{"compound": "B2 PdCu", "system": "ε_biax = -0.5% in the (111) plane", "method": "MEAM (force field)", "lowest optical phonon frequency at Γ (imaginary shown as negative) [cm⁻¹]": 172.3}
{"compound": "intermetallic NbMo5", "space_group": "Cmmm", "method": "PET-OMat-S (machine-learned potential)", "lowest optical phonon frequency at Γ (imaginary shown as negative) [cm⁻¹]": 160.3}
{"compound": "γ-TiCu", "space_group": "P4/nmm", "method": "DFT-LDA", "lowest optical phonon frequency at Γ (imaginary shown as negative) [cm⁻¹]": 194.9}
{"compound": "sodium tetrafluoroaurate(III)", "space_group": "I4/mcm", "method": "r2SCAN meta-GGA", "lowest optical phonon frequency at Γ (imaginary shown as negative) [cm⁻¹]": 59.68}
{"compound": "SrCdSn", "space_group": "P63mc", "method": "DFT (PBEsol)", "lowest optical phonon frequency at Γ (imaginary shown as negative) [cm⁻¹]": 71.55}
{"compound": "GePbS4", "space_group": "I-4", "method": "DFT (PBEsol)", "lowest optical phonon frequency at Γ (imaginary shown as negative) [cm⁻¹]": 60.77}
{"compound": "ordered W0.5Mo0.5Se2", "space_group": "Cm", "system": "at 2 gigapascals", "method": "PET-OMAD-S+D3(BJ) (machine-learned potential)", "lowest optical phonon frequency at Γ (imaginary shown as negative) [cm⁻¹]": 105.8}
{"compound": "Li2O", "space_group": "Fm-3m", "system": "+4.5% uniaxial strain along [111]", "method": "DFT (PBEsol)", "lowest optical phonon frequency at Γ (imaginary shown as negative) [cm⁻¹]": 372.6, "direction-averaged lattice contribution to the thermal conductivity at 300 K [W/(m·K)]": 15.12, "κ_L along the c axis at 300 K [W/(m·K)]": 12.94, "lattice thermal conductivity (κ_xx + κ_yy + κ_zz)/3 at 300 K with one isotope per element [W/(m·K)]": 15.44}
{"compound": "CdIn4Bi4S (cadmium indium bismuth sulfide)", "space_group": "R3m", "method": "r2SCAN meta-GGA", "lowest optical phonon frequency at Γ (imaginary shown as negative) [cm⁻¹]": 18.61}
{"compound": "In2Ga3As4Sb", "space_group": "R3m", "method": "r2SCAN meta-GGA", "lowest optical phonon frequency at Γ (imaginary shown as negative) [cm⁻¹]": 30.27}
{"compound": "thallium mononitrate", "space_group": "R3m", "method": "SevenNet-0 (machine-learned potential)", "lowest optical phonon frequency at Γ (imaginary shown as negative) [cm⁻¹]": 65.02}
{"compound": "ordered InSe0.75S0.25", "space_group": "R3m", "system": "at 2 gigapascals", "method": "HSE06+D3(BJ)", "lowest optical phonon frequency at Γ (imaginary shown as negative) [cm⁻¹]": 29.70}
{"compound": "In4GaSb3As2", "space_group": "R3m", "method": "DFT (PBEsol)", "lowest optical phonon frequency at Γ (imaginary shown as negative) [cm⁻¹]": 25.98}
{"compound": "barium yttrium tantalate", "space_group": "C2/m", "method": "MACE-MPA-0 (machine-learned potential)", "lowest optical phonon frequency at Γ (imaginary shown as negative) [cm⁻¹]": 22.37}
{"compound": "PtSiS3", "space_group": "C2/m", "method": "r2SCAN+rVV10", "lowest optical phonon frequency at Γ (imaginary shown as negative) [cm⁻¹]": 44.72}
{"compound": "ordered Si0.5Ge0.5Cl2", "space_group": "Pmn2_1", "method": "PET-OMat-S+D3(BJ) (machine-learned potential)", "lowest optical phonon frequency at Γ (imaginary shown as negative) [cm⁻¹]": 14.41}
{"compound": "ordered In0.5Ga0.5Sb", "space_group": "R3m", "method": "PET-MAD-S 1.6 (machine-learned potential)", "lowest optical phonon frequency at Γ (imaginary shown as negative) [cm⁻¹]": 32.23}
{"compound": "In2GaAlTe4 (indium gallium aluminum telluride)", "space_group": "C2", "method": "r2SCAN meta-GGA", "lowest optical phonon frequency at Γ (imaginary shown as negative) [cm⁻¹]": 22.83}
{"compound": "YAu2Ge2 (yttrium gold germanide)", "space_group": "I4/mmm", "system": "at 6 gigapascals", "method": "HSEsol", "lowest optical phonon frequency at Γ (imaginary shown as negative) [cm⁻¹]": 49.68}
{"compound": "KIrTe2", "space_group": "P-3m1", "method": "optB88-vdW", "lowest optical phonon frequency at Γ (imaginary shown as negative) [cm⁻¹]": 91.49}
{"compound": "gallium(I) chloride", "space_group": "C2/m", "system": "[100], [010] shear strain component = +1.2%", "method": "rVV10", "remark": "doubtful: it relaxed to a cell whose proportions differ from the given one's by over 8%", "lowest optical phonon frequency at Γ (imaginary shown as negative) [cm⁻¹]": 50.46}
{"compound": "intermetallic AlSn3Cu2", "space_group": "Fmm2", "system": "uniaxially strained by -3.6% along [010]", "method": "DFT-LDA", "lowest optical phonon frequency at Γ (imaginary shown as negative) [cm⁻¹]": 71.68}
{"compound": "intermetallic ScPdAg", "space_group": "Cmcm", "method": "r2SCAN meta-GGA", "lowest optical phonon frequency at Γ (imaginary shown as negative) [cm⁻¹]": 59.31}
{"compound": "CsLuGaF7 (cesium lutetium gallium fluoride)", "space_group": "Amm2", "method": "SevenNet-0 (machine-learned potential)", "lowest optical phonon frequency at Γ (imaginary shown as negative) [cm⁻¹]": 52.14}
{"compound": "BaCa2SeO6", "space_group": "R-3", "system": "ε_biax = -2% in the (0001) plane", "method": "HSE06 hybrid DFT", "lowest optical phonon frequency at Γ (imaginary shown as negative) [cm⁻¹]": 95.51}
{"compound": "In4Al2AsBi5", "space_group": "P3m1", "system": "lattice fixed to that of In4Al2AsSb5", "method": "DFT (PBEsol)", "lowest optical phonon frequency at Γ (imaginary shown as negative) [cm⁻¹]": 11.19}
{"compound": "CoNi2Ga", "space_group": "P4/mmm", "method": "MACE-MPA-0 (machine-learned potential)", "lowest optical phonon frequency at Γ (imaginary shown as negative) [cm⁻¹]": 147.7}
{"compound": "NiPd2In3", "space_group": "P-3m1", "system": "on the lattice of Pd2PtIn3", "method": "HSE12s", "lowest optical phonon frequency at Γ (imaginary shown as negative) [cm⁻¹]": 44.73}
{"compound": "tantalum diphosphide", "space_group": "C2/m", "method": "DFT (PBEsol)", "lowest optical phonon frequency at Γ (imaginary shown as negative) [cm⁻¹]": 139.4}
{"compound": "PdAuIn2", "space_group": "P-3m1", "method": "PET-OMat-S (machine-learned potential)", "lowest optical phonon frequency at Γ (imaginary shown as negative) [cm⁻¹]": 77.68}
{"compound": "intermetallic AgZn2", "space_group": "P-3m1", "method": "DFT (PBEsol)", "lowest optical phonon frequency at Γ (imaginary shown as negative) [cm⁻¹]": 76.98}
{"compound": "rock salt cadmium(II) selenide", "system": "ε_biax = -1% in the (001) plane", "method": "PET-OMat-S (machine-learned potential)", "lowest optical phonon frequency at Γ (imaginary shown as negative) [cm⁻¹]": 63.93}